Computed values

Within r2SCAN+rVV10, Nb₂ZrMoO₈ in Pmm2 (+3% uniaxial strain along [010]) (remark: doubtful) is found to have a near-Fermi-level density of states (DOS, window half-width ≈ 0.4 eV) of 0.840 states/eV per atom. double perovskite Ba₂MgWO₆ in Fm3̄m was studied in HSE06@PBE, where its calculated band-gap energy equals 4.68 eV. Within PBE+U, Mn₃CuV₄O₁₂ in R3̄ is found to have a length of lattice vector a of 10.59 Å and a c lattice constant of 6.450 Å. MgAg₂In in Fm3̄m was studied in PET-OMat-S (machine-learned potential) (remark: without LO-TO splitting), where its highest optical phonon frequency at Γ equals 187 cm⁻¹. Within r²SCAN, CaAl2S4 in Fd-3m is found to have an average volume per atom of 21.1 Å3/atom. CuSnO2 in P4/nmm was studied in rVV10, where its average volume per atom equals 15.2 Å3/atom. Within PBE+D3(BJ), InGaSSe in Pm (+1.5% uniaxial strain along [100]) is found to have a harmonic mean of the directional hole effective masses of 0.220 m₀, an E(ε) − E(0) of 1.205 meV atom⁻¹ and a uniaxial stress (+ tensile, − compressive) of 1.071 GPa. NaYBi6 in P4/mmm (+2.25% uniaxial strain along [001], other dimensions held) was studied in LDA, where its near-Fermi-level density of states (DOS, window half-width ≈ 0.2 eV) equals 0.482 states/eV per atom, its E(ε) − E(0) equals 2.825 meV atom⁻¹ and its uniaxial stress (+ tensile, − compressive) equals 1.439 GPa.